{"formula": "Ag₂In₂Se₃S", "sg": "C2, no. 5", "xc": "r²SCAN+rVV10", "ΔE_hull [meV atom⁻¹]": 2, "cohesive energy [eV atom⁻¹]": 3.36, "ρ [g/cm3]": 5.61}
{"formula": "IrF4", "sg": "P21/c", "xc": "r²SCAN+rVV10", "minimum iridium–fluorine bond distance d_min [Å]": 1.88}
{"formula": "2H-MoS2", "sg": "P63/mmc", "case": "P on S's site next to Ti on Mo's site", "xc": "r2SCAN meta-GGA", "remark": "P_S–Ti_Mo(-3) may not be converged", "association energy for (P_S-Ti_Mo)′′′ formed from P_S′ + Ti_Mo′′ (positive means attraction) [eV]": -1.24}
{"formula": "Ag₁₀Si₄O₁₃", "sg": "P-1, no. 2", "case": "C on the O site (C_O), on the 2i (0.18, 0.12, 0.22) site", "xc": "HSE06 hybrid DFT", "trap level Et − Ev (0/+) [eV]": 0.37, "trap depth Ec − Et (0/+) [eV]": 1.26, "trap level Et − Ev (-/0) [eV]": 1.45, "trap depth Ec − Et (-/0) [eV]": 0.18}